DFT results

Q: What does PBEsol give for MnFeC2O6 in R-3?
A: The max. atomic spin moment ms is 4.097 μB.

Q: What does PBEsol give for L10 NiAu (spins alternating (001) planes)?
A: The max. atomic spin moment ms is 0.213 μB.

Task: estimate the LDA result for BaMnAsBi in I4/mmm, #139.
Answer: max. atomic spin moment ms 3.671 μB

Task: estimate the r2SCAN result for Ca2FeNi3O8 in Pc, #7.
Answer: max. atomic spin moment ms 4.080 μB